{"formula": "tetragonal Ti2Ag", "sg": "I4/mmm, #139", "case": "Pd_Ag, 1 out of 9", "xc": "DFT-r2SCAN", "lattice constant a [Å]": 2.941, "lattice constant c [Å]": 11.76, "mean distance from the doped site to its 12 nearest neighbours [Å]": 2.893, "change in volume per atom [%]": -0.744}
{"formula": "orthorhombic Sr2PtPd3Si4", "sg": "C222, #21", "xc": "DFT-r2SCAN", "lattice constant a [Å]": 6.041, "lattice constant b [Å]": 6.042, "lattice constant c [Å]": 10.13}
{"formula": "monoclinic SrIr5Zn7", "sg": "C2, #5", "case": "Au_Zn (next to 5 Ir, 1 Sr and 4 Zn), 1 out of 14", "xc": "DFT-r2SCAN", "lattice constant a [Å]": 10.37, "lattice constant b [Å]": 8.659, "lattice constant c [Å]": 5.476, "mean distance from the doped site to its 10 nearest neighbours [Å]": 2.813, "change in volume per atom [%]": 0.847}
{"formula": "monoclinic YSc4InN6", "sg": "Pm, #6", "case": "O_N (next to 1 In, 3 Sc and 2 Y), 1 out of 12", "xc": "DFT-r2SCAN", "lattice constant a [Å]": 5.651, "lattice constant b [Å]": 3.241, "lattice constant c [Å]": 7.929, "mean distance from the doped site to its 6 nearest neighbours [Å]": 2.352, "change in volume per atom [%]": -0.340}
{"formula": "tetragonal YAl6", "sg": "P4/nbm, #125", "case": "Zr_Y, 1 out of 4", "xc": "DFT-r2SCAN", "lattice constant a [Å]": 5.828, "lattice constant c [Å]": 7.804, "mean distance from the doped site to its 12 nearest neighbours [Å]": 3.122, "change in volume per atom [%]": -1.824}
{"formula": "stannite Cu2CdSiTe4", "case": "As_Te, 1 out of 16", "xc": "DFT-r2SCAN", "lattice constant a [Å]": 6.099, "lattice constant c [Å]": 11.86, "mean distance from the doped site to its 4 nearest neighbours [Å]": 2.419, "change in volume per atom [%]": -1.562}
{"formula": "tetragonal Nb4BSi", "sg": "P4/mcc, #124", "case": "W_Nb, 1 out of 16", "xc": "DFT-r2SCAN", "lattice constant a [Å]": 5.970, "lattice constant c [Å]": 5.009, "change in volume per atom [%]": -0.777}
{"formula": "monoclinic SrSnGeO5", "sg": "C2/c, #15", "case": "In_Ge, 1 out of 4", "xc": "DFT-HSE06", "lattice constant a [Å]": 7.044, "lattice constant b [Å]": 9.415, "lattice constant c [Å]": 7.459, "mean distance from the doped site to its 4 nearest neighbours [Å]": 2.024, "change in volume per atom [%]": 3.203}
{"formula": "AgAl7", "sg": "R-3m", "xc": "DFT-r2SCAN", "lattice constant a [Å]": 2.856, "lattice constant c [Å]": 54.70}
{"formula": "orthorhombic NbAu", "sg": "Cmme, #67", "case": "Mo_Nb, 1 out of 16", "xc": "DFT-r2SCAN", "lattice constant a [Å]": 3.642, "lattice constant b [Å]": 4.328, "lattice constant c [Å]": 8.921, "mean distance from the doped site to its 12 nearest neighbours [Å]": 2.913, "change in volume per atom [%]": -0.454}
{"formula": "hexagonal Mn3Ga", "case": "W_Ga, 1 out of 6", "xc": "DFT-r2SCAN", "remark": "not the ground state; doubtful", "lattice constant a [Å]": 5.481, "lattice constant c [Å]": 4.447, "mean distance from the doped site to its 12 nearest neighbours [Å]": 2.717, "change in volume per atom [%]": 0.337}
{"formula": "orthorhombic ScRhGe", "sg": "Pnma, #62", "case": "Y_Sc, 1 out of 8", "xc": "DFT-r2SCAN", "lattice constant a [Å]": 6.603, "lattice constant b [Å]": 4.151, "lattice constant c [Å]": 7.405, "mean distance from the doped site to its 16 nearest neighbours [Å]": 3.154, "change in volume per atom [%]": 1.667}
{"formula": "spinel MgV2O4", "sg": "Fd-3m", "case": "Ru substituting for Mg, 1 in 4", "xc": "DFT-PBEsol", "remark": "not the ground state; doubtful", "lattice constant a [Å]": 8.369, "mean distance from the doped site to its 4 nearest neighbours [Å]": 2.046, "change in volume per atom [%]": 0.930}
{"formula": "wurtzite ZnO", "experiment": "a = 3.249, c = 5.207 Å (wurtzite, 298 K, natural zincite), density 5.66 g/cm³ (zincite, 293 K)", "xc": "DFT-r2SCAN", "lattice constant a [Å]": 3.235, "lattice constant c [Å]": 5.211, "density [g/cm³]": 5.721, "mean distance to the nearest neighbour [Å]": 1.970, "mean distance from Zn to its 4 nearest neighbours [Å]": 1.972}
{"formula": "monoclinic MgCdSe2", "sg": "Cm, #8", "xc": "DFT-r2SCAN", "lattice constant a [Å]": 14.17, "lattice constant b [Å]": 4.277, "lattice constant c [Å]": 7.381}
{"formula": "Fe11Si", "sg": "C2/m", "case": "Os substituting for Fe (site 1 of 5), 1 in 33", "xc": "DFT-r2SCAN", "lattice constant a [Å]": 4.049, "lattice constant b [Å]": 12.18, "lattice constant c [Å]": 5.702, "mean distance from the doped site to its 8 nearest neighbours [Å]": 2.528, "change in volume per atom [%]": 1.198}